{"formula": "CoNi3", "sg": "R-3m", "case": "(10-11) slab", "xc": "r2SCAN", "γ_surf [J m-2]": 2.45}
{"formula": "LaCoSi3", "sg": "C2/m", "case": "(31-4) slab, ISPIN = 1", "xc": "r2SCAN", "γ_surf [J m-2]": 1.22}
{"formula": "ordered CuSiAsSe0.25S0.75", "sg": "R3m", "case": "(10-17) slab", "xc": "r2SCAN", "remark": "perhaps lowered by a distortion", "γ_surf [J m-2]": 0.58}
{"formula": "ordered In0.5Al0.5Se", "sg": "C2/c", "case": "(110) slab", "xc": "r2SCAN+rVV10", "γ_surf [J m-2]": 0.12}
{"formula": "ordered Sn0.1Si0.9", "sg": "Cc", "case": "(110) slab", "xc": "r2SCAN", "remark": "may be polar", "γ_surf [J m-2]": 1.34}
{"formula": "ordered Zn2Ga0.5Al2.5Se6", "sg": "P1", "case": "(110) slab", "xc": "r2SCAN", "γ_surf [J m-2]": 0.43}
{"formula": "Sc8In23MoS47Cl", "sg": "P1", "case": "(111) slab", "xc": "r2SCAN", "γ_surf [J m-2]": 0.27}
{"formula": "TlInSe2", "sg": "C2/c", "case": "(111) slab", "xc": "r2SCAN+rVV10", "γ_surf [J m-2]": 0.36}
{"formula": "Ca3TiO5", "sg": "P4/mmm", "case": "(110) surface", "xc": "r2SCAN", "remark": "may be polar", "γ_surf [J m-2]": 1.93}
{"formula": "Ag7MnO12", "sg": "F-43m", "case": "(110) slab, ISPIN = 1", "xc": "r2SCAN", "γ_surf [J m-2]": 0.67}
{"formula": "Sr3BN3", "sg": "P4/mmm", "case": "(110) slab", "xc": "r2SCAN+rVV10", "γ_surf [J m-2]": 0.70}
{"formula": "ThGe", "sg": "P63/mmc", "case": "(21-30) surface", "xc": "r2SCAN", "γ_surf [J m-2]": 0.83}
{"formula": "YPd", "sg": "Pnma", "case": "(310) surface", "xc": "r2SCAN", "γ_surf [J m-2]": 1.18}
{"formula": "TiTa3Si2", "sg": "Cmmm", "case": "(110) surface", "xc": "r2SCAN", "γ_surf [J m-2]": 2.62}
{"formula": "La2IrTa3O12", "sg": "P-1", "case": "(011) slab", "xc": "r2SCAN", "γ_surf [J m-2]": 1.10}
{"formula": "LiZr2N3", "sg": "Immm", "case": "(101) slab", "xc": "r2SCAN", "γ_surf [J m-2]": 1.45}
{"formula": "SrLaAlTiO6", "sg": "F-43m", "case": "(211) slab", "xc": "r2SCAN", "γ_surf [J m-2]": 1.51}
{"formula": "Ba2Ni2GeP", "sg": "Cmc21", "case": "(100) slab", "xc": "r2SCAN", "γ_surf [J m-2]": 0.54}
{"formula": "Mg4ZrS5", "sg": "P63/mmc", "case": "(10-13) slab", "xc": "r2SCAN", "remark": "may be polar", "γ_surf [J m-2]": 1.08}
{"formula": "Cr4ZrN5", "sg": "I4/m", "case": "(001) slab", "xc": "PBEsol", "γ_surf [J m-2]": 1.24}
{"formula": "Rb12K12AgO6Cl11", "sg": "C2", "case": "(010) slab", "xc": "r2SCAN+rVV10", "γ_surf [J m-2]": 0.15}
{"formula": "Mo3Pd25In4", "sg": "Pm-3m", "case": "(110) slab", "xc": "r2SCAN", "γ_surf [J m-2]": 1.75}
{"formula": "La2FeAlO6", "sg": "R-3", "case": "(01-15) slab", "xc": "r2SCAN+U", "γ_surf [J m-2]": 1.42}
{"formula": "Sr2FeTiO6", "sg": "I4/m", "case": "(001) slab", "xc": "r2SCAN", "remark": "may be polar", "γ_surf [J m-2]": 1.08}